| formula | case | functional | remark | result |
|---|---|---|---|---|
| interstitial H near the interface of SiO2 on relaxed Si0.25Ge0.75(001) | 8.6 Å inside Si0.25Ge0.75 from interface 1, neighbours 1 Ge + 1 Si (charge +1) and 1 Si (charge -1) | HSE06 | one site in one model; this method missed its lab check | +1/-1 trap level above the Si0.25Ge0.75 valence band edge 0.33 eV; trap depth below the Si0.25Ge0.75 conduction band edge, +1/-1 transition 0.51 eV; trap energy ET − EV for the +1/-1 transition, with respect to the a-SiO2 valence band 4.70 eV; E_CBM(a-SiO2) − ε(+1/-1) 2.78 eV |
| an O vacancy near the interface of SiO2 on the polar faces of 4H-SiC | 5.6 Å into the amorphous SiO2 from interface 2, the C face, (000-1), of 4H-SiC against SiO2, total charge 0, reaction: Si-Si + H2 → Si-H + H-Si | HSE06 + transition-state theory with a kT/h prefactor | one path at one site in one model; not checked against measurements | log10 of the ZPE-corrected forward rate constant in s⁻¹ at 125 °C -19.4; log10 of the ZPE-corrected forward rate constant in s⁻¹ at 400 °C -5.9; log10 of the reverse-reaction rate per second with zero-point vibrational energy correction, 125 °C -23.2; log10 of the reverse-reaction rate per second with zero-point vibrational energy correction, 400 °C -8.2 |
| (0001)-oriented β-Si3N4 with 6.0 OH and 6.0 NH surface species per nm² | band of the O-H stretch of hydrogen-bonded OH bonded to Si (one mode per cell) at the reacting site after the step O-H* + SiMe3(NMe2) → O-SiMe3* + HNMe2, cell area 1.5 nm² | PBEsol | not checked against measurements; the product may have lower forms; rough, from few k-points | sum of the two in-plane components of the infrared intensity per cell 1600 km/mol |
| amorphous Ga-Zn-O with Ga:Zn = 1:2 | O atom (neighbours Zn at 1.94 Å (which has 5 O), Ga at 1.96 Å (3 O), Zn at 2.02 Å (4 O), Zn at 2.13 Å (4 O); 2.02 Å from the defect) at an O vacancy holding one H (charge -1; as H on metal; the missing O was bonded to 1 Ga and 2 Zn; nearest metals Zn at 1.3 Å, Zn at 2.0 Å, Ga at 2.7 Å, Ga at 3.2 Å and Ga at 3.4 Å) | LAK ΔSCF on r²SCAN geometries | not checked against measurements; a learned potential made the glass; metals trap two of the electrons, and in HSE06 such forms are almost never as stable as charge +1; without the cell's charged background, about 0.2 eV higher per unit of positive charge | O 1s core-level shift (CLS) from the mean O binding energy in the pristine film -0.61 eV |